Task: estimate the HISS + transition-state theory with a kT/h prefactor result for an In dangling bond (back-bonded to two P and one O) near the Al₂O₃/In-terminated InP(001) interface (0.4 Å into the InP from interface 2, the lower cation-terminated (001) face of InP against Al2O3, total charge +1, reaction: In-H + H in a bond of the channel → bare In + H2) (remark: one path at one site in one model; the atom ends bonded to another, not bare; the bonds that change differ from those named; not checked against measurements).
Answer: common logarithm of the zero-point-corrected back-reaction rate in s⁻¹ at 125 °C -6.4 and common logarithm of the zero-point-corrected back-reaction rate in s⁻¹ at 400 °C 1.7

Q: What does r²SCAN + transition-state theory with a kT/h prefactor give for an N vacancy near the interface of Si₃N₄ on the polar faces of Al₀.₂₅Ga₀.₇₅N (5.8 Å into the Al0.25Ga0.75N from interface 2, the N face, (000-1), of Al0.25Ga0.75N against Si3N4, total charge +2, reaction: H in the N vacancy → the vacancy + H on a nearby anion) (remark: one path at one site in one model; the products have a lower arrangement; not checked against measurements)?
A: The common logarithm of the zero-point-corrected back-reaction rate in s⁻¹ at 125 °C is 6.8 and the common logarithm of the zero-point-corrected back-reaction rate in s⁻¹ at 400 °C is 9.5.